CaSnP2O8 (C2/m) by r2SCAN meta-GGA (remark: without LO-TO splitting) -> ω_max(Γ) 1219 1/cm
Zr3VC2N2 (R-3m) by PET-OMat-S (machine-learned potential) (remark: not the ground state) -> lowest Γ-point phonon frequency excluding acoustic modes (imaginary reported as negative) 122.1 1/cm
SrCa2NAs (P4/mmm) by PET-OMAD-S+D3(BJ) (machine-learned potential) -> volume per atom 21.5 Å^3/atom
TaS4 (P4/mcc) by GGA-PBEsol -> crystallographic density Dx 5.623 g/cm^3, average nearest-neighbor distance 2.259 angstrom, lattice parameter along the a axis 5.475 angstrom, lattice constant c 6.092 angstrom, average of the 5 shortest interatomic distances from the S site 2.599 angstrom
BeZn3Te4 (P-43m), (001) in-plane biaxial strain of +3% by BLYP+D3(BJ)-ATM -> energy relative to the unstrained structure 9.792 meV per atom, mean in-plane stress σ∥ (positive = tensile) 1.907 GPa
ScCd2 (P6/mmm) by HSE12s -> compression modulus 65 GPa
TiPtSSe3 (Pm), (100) in-plane biaxial strain of +1.5% by r2SCAN+D3(BJ) -> maximum first-shell bond length around titanium 2.684 angstrom, strain along the (100) plane normal -1.517 %
Ba3SrO8 (Immm) by r2SCAN meta-GGA -> volume per atom 16.0 Å^3/atom
SrSnSSe (Pmm2) by WC -> ΔEf -1.43 eV per atom
MgZn3S4 (P-43m), -4.5% biaxial strain in the (001) plane by DFT-LDA -> energy relative to the unstrained structure 23.30 meV per atom, mean in-plane stress σ∥ (positive = tensile) -4.443 GPa
Sc3Te2Se (P-3m1), [0001] axis strained uniaxially by -4.5% by vdW-DF3-opt2 (remark: without LO-TO splitting) -> ω_max(Γ) 236 1/cm
ZrSSe (P-3m1), constrained to the PtSSe lattice by vdW-DF3-opt2 -> average DOS within approximately ±0.2 eV of the Fermi level 0.156 states/eV per atom
Ba3Sc2ZrO9 (P-3m1) by DFT-LDA (remark: doubtful: it includes the strain energy of another functional's geometry) -> ΔEf -3.37 eV per atom
KHg2BSe2S2 (Pmn21) by r2SCAN meta-GGA -> volume per atom 23.9 Å^3/atom
MnBeZn2O4 (I-42m) by GGA-PBEsol (remark: without LO-TO splitting) -> ω_max(Γ) 663 1/cm
Ti4W (I4/m) by r2SCAN meta-GGA -> volume per atom 16.9 Å^3/atom
ordered Zn0.5Hg0.5S (P3m1) by Stillinger-Weber (force field) -> elastic stiffness coefficient c44 22.66 GPa, Poisson's ratio νH in the Hill approximation 0.353, polycrystalline longitudinal sound velocity 4.471 km/s, shear sound speed (polycrystalline) 2.132 km/s, Debye temperature ΘD from the average sound velocity 253.6 K
RbCdAsF6 (P312) by r2SCAN+D3(BJ)-ATM -> average electronic part of the relative permittivity 2.261, directionally averaged long-wavelength refractive index 1.504, birefringence Δn (ne − no) -0.114
Ru2PtGa4 (I4/mmm) by HSE06 hybrid DFT -> lowest Γ-point phonon frequency excluding acoustic modes (imaginary reported as negative) 28.16 1/cm
Cu5Ag (P-6m2) by GGA-PBEsol (remark: doubtful) -> average DOS within approximately ±0.2 eV of the Fermi level 0.319 states/eV per atom
LiAgIn2 (Fm-3m) by WC -> lowest Γ-point phonon frequency excluding acoustic modes (imaginary reported as negative) 100.3 1/cm
SrRuZn (P-6m2) by GGA-PBEsol -> average DOS within approximately ±0.2 eV of the Fermi level 0.804 states/eV per atom, mean carrier speed at the Fermi energy 3.367 10⁵ m/s, unscreened plasma frequency along c 4.034 eV, ⟨ρλ⟩ (orientational average) 12.39 10⁻¹⁶ Ω m², in-plane ρλ product 12.03 10⁻¹⁶ Ω m², product of resistivity and electron mean free path along the c direction 13.20 10⁻¹⁶ Ω m²
Ag4CuAu3Bi4 (I-42m) by HISS -> calculated bandgap energy 0.00 eV
Al3NP2 (Imm2) by GGA-PBEsol (remark: doubtful: the gap is so narrow that the bands may be inverted) -> hole effective mass (harmonic mean over directions) 0.498 m_0